a 3-atom Mo cluster on bare Si0.5Ge0.5(100), with buckled dimers (p(2×2)) (lowest-energy 2D structure, lying flat) was studied in r²SCAN+rVV10 (remark: an atom lies within the surface; the flat form isn't level), where its shortest Mo-Mo distance in the cluster equals 2.34 Å, its min. distance to a surface silicon atom equals 2.50 Å, its Q_Bader of the cluster equals 1.17 e, its cluster-projected net spin moment, Hirshfeld scheme equals 0.0 μB and its cluster/support interaction energy with the isolated cluster kept at its adsorbed geometry (positive for attraction) equals 9.37 eV.
Within r²SCAN+rVV10, Mo_6/1T-SnS2 (monolayer) (lowest-energy 2D structure, lying flat) (remark: the flat form isn't level) is found to have a shortest Mo-Mo distance in the cluster of 2.18 Å, a min. distance to a surface sulfur atom of 2.29 Å, a Q_Bader of the cluster of 3.60 e, a cluster-projected net spin moment, Hirshfeld scheme of 1.3 μB and a cluster/support interaction energy with the isolated cluster kept at its adsorbed geometry (positive for attraction) of 10.20 eV.
Within r²SCAN+rVV10, adsorbed Mo cluster of size n = 5 on Ir(111) (lowest-energy 2D structure, lying flat) is found to have a shortest Mo-Mo distance in the cluster of 2.37 Å, a min. distance to a surface iridium atom of 2.50 Å, a Q_Bader of the cluster of 2.39 e, a cluster-projected net spin moment, Hirshfeld scheme of 0.0 μB and a cluster/support interaction energy with the isolated cluster kept at its adsorbed geometry (positive for attraction) of 18.19 eV.
a 4-atom Mo cluster on monolayer h-BN (lowest heaped or upright form) was studied in r²SCAN+rVV10, where its shortest Mo-Mo distance in the cluster equals 2.09 Å, its min. distance to a surface nitrogen atom equals 2.30 Å, its Q_Bader of the cluster equals 0.66 e, its cluster-projected net spin moment, Hirshfeld scheme equals 0.1 μB and its cluster/support interaction energy with the isolated cluster kept at its adsorbed geometry (positive for attraction) equals 1.80 eV.
a 3-atom molybdenum cluster supported on bare β-Mo2N(001) (lowest-energy 2D structure, lying flat) was studied in PBEsol, where its shortest Mo-Mo distance in the cluster equals 2.37 Å, its min. distance to a surface nitrogen atom equals 1.99 Å, its Q_Bader of the cluster equals 0.17 e, its cluster-projected net spin moment, Hirshfeld scheme equals 0.0 μB and its cluster/support interaction energy with the isolated cluster kept at its adsorbed geometry (positive for attraction) equals 10.27 eV.
Mo_3 cluster supported on a MoTe2 monolayer (lowest-energy 2D structure, lying flat) was studied in r²SCAN+rVV10 (remark: the flat form isn't level), where its shortest Mo-Mo distance in the cluster equals 2.08 Å, its min. distance to a surface tellurium atom equals 2.61 Å, its Q_Bader of the cluster equals 0.67 e, its cluster-projected net spin moment, Hirshfeld scheme equals 1.4 μB and its cluster/support interaction energy with the isolated cluster kept at its adsorbed geometry (positive for attraction) equals 3.16 eV.
Within r²SCAN+rVV10, Mo_6 cluster supported on a WSe2 monolayer (energetically best mounded or standing shape) is found to have a shortest Mo-Mo distance in the cluster of 2.36 Å, a min. distance to a surface selenium atom of 2.45 Å, a Q_Bader of the cluster of 1.09 e, a cluster-projected net spin moment, Hirshfeld scheme of 0.0 μB and a cluster/support interaction energy with the isolated cluster kept at its adsorbed geometry (positive for attraction) of 4.59 eV.
Mo_4/1T-HfS2 (monolayer) (lowest-energy 2D structure, lying flat) was studied in r²SCAN+rVV10 (remark: the flat form isn't level), where its shortest Mo-Mo distance in the cluster equals 2.28 Å, its min. distance to a surface sulfur atom equals 2.32 Å, its Q_Bader of the cluster equals 1.74 e, its cluster-projected net spin moment, Hirshfeld scheme equals 0.0 μB and its cluster/support interaction energy with the isolated cluster kept at its adsorbed geometry (positive for attraction) equals 7.37 eV.
a cluster of 6 Mo atoms on α-cristobalite SiO2(101) with 4.9 surface F per nm² (lowest-energy 2D structure, lying flat) was studied in r²SCAN+rVV10 (remark: the flat form isn't level), where its shortest Mo-Mo distance in the cluster equals 2.07 Å, its min. distance to a surface oxygen atom equals 2.13 Å, its Q_Bader of the cluster equals 1.27 e, its cluster-projected net spin moment, Hirshfeld scheme equals 0.0 μB and its cluster/support interaction energy with the isolated cluster kept at its adsorbed geometry (positive for attraction) equals 1.63 eV.
Within r²SCAN+rVV10, the Mo_2 cluster on OH/H-terminated Si(100)-(2×1) (one OH and one H per dimer, all OH on the same side of the dimer row) (energetically lowest form found, including reactive binding to the surface) (remark: an atom lies within the surface; it reacts with the surface, and a lower structure may well be missing) is found to have a shortest Mo-Mo distance in the cluster of 2.16 Å, a min. distance to a surface hydrogen atom of 1.71 Å, a cluster-projected net spin moment, Hirshfeld scheme of 0.3 μB and a cluster/support interaction energy with the isolated cluster kept at its adsorbed geometry (positive for attraction) of 4.20 eV.
Mo_3/InP(110) (clean surface) (energetically lowest form found, including reactive binding to the surface) was studied in r²SCAN+rVV10 (remark: may include a change of the surface itself; an atom lies within the surface; it reacts with the surface, and a lower structure may well be missing), where its shortest Mo-Mo distance in the cluster equals 2.76 Å, its min. distance to a surface phosphorus atom equals 2.26 Å, its Q_Bader of the cluster equals 2.15 e, its cluster-projected net spin moment, Hirshfeld scheme equals 0.0 μB and its cluster/support interaction energy with the isolated cluster kept at its adsorbed geometry (positive for attraction) equals 10.50 eV.
Mo_2 cluster supported on a MoSe2 monolayer (energetically best mounded or standing shape) was studied in r²SCAN+rVV10, where its shortest Mo-Mo distance in the cluster equals 2.02 Å, its min. distance to a surface selenium atom equals 2.77 Å, its Q_Bader of the cluster equals 0.42 e, its cluster-projected net spin moment, Hirshfeld scheme equals 0.8 μB and its cluster/support interaction energy with the isolated cluster kept at its adsorbed geometry (positive for attraction) equals 1.18 eV.
a 4-atom Mo cluster on θ-TaN(0001) with a full layer of NH in the sites of the next N (energetically best mounded or standing shape) was studied in PBEsol (remark: an idealized termination), where its shortest Mo-Mo distance in the cluster equals 2.35 Å, its min. distance to a surface nitrogen atom equals 2.04 Å, its Q_Bader of the cluster equals 2.04 e, its cluster-projected net spin moment, Hirshfeld scheme equals 0.0 μB and its cluster/support interaction energy with the isolated cluster kept at its adsorbed geometry (positive for attraction) equals 7.78 eV.
Mo_4/TiN(100) (clean surface) (lowest-energy 2D structure, lying flat) was studied in r²SCAN+rVV10, where its shortest Mo-Mo distance in the cluster equals 2.41 Å, its min. distance to a surface nitrogen atom equals 1.99 Å, its Q_Bader of the cluster equals 0.23 e, its cluster-projected net spin moment, Hirshfeld scheme equals 2.8 μB and its cluster/support interaction energy with the isolated cluster kept at its adsorbed geometry (positive for attraction) equals 8.88 eV.
a 3-atom Mo cluster on hydroxylated monoclinic HfO2(-111), with 2.3 terminal OH and 2.3 bridging OH per nm² (lowest-energy 2D structure, lying flat) was studied in r²SCAN+rVV10, where its shortest Mo-Mo distance in the cluster equals 2.11 Å, its min. distance to a surface oxygen atom equals 2.15 Å, its Q_Bader of the cluster equals 0.54 e, its cluster-projected net spin moment, Hirshfeld scheme equals 1.7 μB and its cluster/support interaction energy with the isolated cluster kept at its adsorbed geometry (positive for attraction) equals 4.79 eV.
adsorbed Mo cluster of size n = 4 on Cu(100) (lowest-energy 2D structure, lying flat) was studied in r²SCAN+rVV10, where its shortest Mo-Mo distance in the cluster equals 2.32 Å, its min. distance to a surface copper atom equals 2.56 Å, its Q_Bader of the cluster equals 0.89 e, its cluster-projected net spin moment, Hirshfeld scheme equals 0.0 μB and its cluster/support interaction energy with the isolated cluster kept at its adsorbed geometry (positive for attraction) equals 9.55 eV.
a 5-atom Mo cluster on bare MgO(100) (lowest flat-lying form) was studied in r²SCAN+rVV10 (remark: the flat form isn't level), where its shortest Mo-Mo distance in the cluster equals 2.05 Å, its min. distance to a surface oxygen atom equals 2.05 Å, its Q_Bader of the cluster equals -0.25 e, its cluster-projected net spin moment, Hirshfeld scheme equals 0.0 μB and its cluster/support interaction energy with the isolated cluster kept at its adsorbed geometry (positive for attraction) equals 4.82 eV.
Mo_n (n = 4) on a fluorinated α-Al2O3(0001) slab with 15.3 bridging F per nm² (energetically best mounded or standing shape) was studied in r²SCAN+rVV10, where its shortest Mo-Mo distance in the cluster equals 2.08 Å, its min. distance to a surface fluorine atom equals 2.65 Å, its Q_Bader of the cluster equals 0.11 e, its cluster-projected net spin moment, Hirshfeld scheme equals 0.0 μB and its cluster/support interaction energy with the isolated cluster kept at its adsorbed geometry (positive for attraction) equals 0.54 eV.
a 5-atom Mo cluster on bare ZrN(100) (lowest heaped or upright form) was studied in r²SCAN+rVV10, where its shortest Mo-Mo distance in the cluster equals 2.44 Å, its min. distance to a surface nitrogen atom equals 2.06 Å, its Q_Bader of the cluster equals -0.42 e, its cluster-projected net spin moment, Hirshfeld scheme equals 0.0 μB and its cluster/support interaction energy with the isolated cluster kept at its adsorbed geometry (positive for attraction) equals 11.78 eV.
Mo_4/AlN(10-10) (clean surface) (energetically best mounded or standing shape) was studied in r²SCAN+rVV10, where its shortest Mo-Mo distance in the cluster equals 2.10 Å, its min. distance to a surface nitrogen atom equals 2.26 Å, its Q_Bader of the cluster equals 0.16 e, its cluster-projected net spin moment, Hirshfeld scheme equals 0.0 μB and its cluster/support interaction energy with the isolated cluster kept at its adsorbed geometry (positive for attraction) equals 6.99 eV.
Within RPBE, adsorbed Mo cluster of size n = 3 on Co(0001) (lowest-energy 2D structure, lying flat) is found to have a shortest Mo-Mo distance in the cluster of 2.40 Å, a min. distance to a surface cobalt atom of 2.47 Å, a Q_Bader of the cluster of 0.66 e, a cluster-projected net spin moment, Hirshfeld scheme of 0.3 μB and a cluster/support interaction energy with the isolated cluster kept at its adsorbed geometry (positive for attraction) of 7.81 eV.
Mo_4 supported on β-Si3N4 (10-10) with 4.5 NH2 per nm² and 4.5 NH per nm² (lowest-energy 2D structure, lying flat) was studied in r²SCAN+rVV10 (remark: may include a change of the surface itself), where its shortest Mo-Mo distance in the cluster equals 2.24 Å, its min. distance to a surface hydrogen atom equals 2.26 Å, its Q_Bader of the cluster equals 0.18 e, its cluster-projected net spin moment, Hirshfeld scheme equals 1.7 μB and its cluster/support interaction energy with the isolated cluster kept at its adsorbed geometry (positive for attraction) equals 3.84 eV.
Within r²SCAN+rVV10, Mo_3/NiAl(110) (clean surface) (lowest-energy 2D structure, lying flat) is found to have a shortest Mo-Mo distance in the cluster of 2.31 Å, a min. distance to a surface nickel atom of 2.51 Å, a Q_Bader of the cluster of -0.17 e, a cluster-projected net spin moment, Hirshfeld scheme of 0.0 μB and a cluster/support interaction energy with the isolated cluster kept at its adsorbed geometry (positive for attraction) of 8.33 eV.
Mo_6/GaN(10-10) (clean surface) (energetically best mounded or standing shape) was studied in r²SCAN+rVV10, where its shortest Mo-Mo distance in the cluster equals 2.20 Å, its min. distance to a surface nitrogen atom equals 1.97 Å, its Q_Bader of the cluster equals 1.73 e, its cluster-projected net spin moment, Hirshfeld scheme equals 0.1 μB and its cluster/support interaction energy with the isolated cluster kept at its adsorbed geometry (positive for attraction) equals 10.36 eV.
Within r²SCAN+rVV10, 2-atom Mo cluster on the Mo(110) surface (lowest-energy 2D structure, lying flat) is found to have a shortest Mo-Mo distance in the cluster of 2.43 Å, a min. distance to a surface molybdenum atom of 2.40 Å, a Q_Bader of the cluster of -0.20 e, a cluster-projected net spin moment, Hirshfeld scheme of 0.0 μB and a cluster/support interaction energy with the isolated cluster kept at its adsorbed geometry (positive for attraction) of 8.19 eV.
Mo_n (n = 3) on O-precovered W(110) (½ ML O in threefold hollows, 2×1 periodicity) (energetically lowest form found, including reactive binding to the surface) was studied in r²SCAN+rVV10 (remark: it reacts with the surface, and a lower structure may well be missing), where its shortest Mo-Mo distance in the cluster equals 2.85 Å, its min. distance to a surface oxygen atom equals 1.82 Å, its Q_Bader of the cluster equals 2.15 e, its cluster-projected net spin moment, Hirshfeld scheme equals 0.0 μB and its cluster/support interaction energy with the isolated cluster kept at its adsorbed geometry (positive for attraction) equals 13.02 eV.
Mo_2 cluster supported on a WS2 monolayer (energetically best mounded or standing shape) was studied in r²SCAN+rVV10, where its shortest Mo-Mo distance in the cluster equals 2.03 Å, its min. distance to a surface sulfur atom equals 2.70 Å, its Q_Bader of the cluster equals 0.43 e, its cluster-projected net spin moment, Hirshfeld scheme equals 0.7 μB and its cluster/support interaction energy with the isolated cluster kept at its adsorbed geometry (positive for attraction) equals 1.06 eV.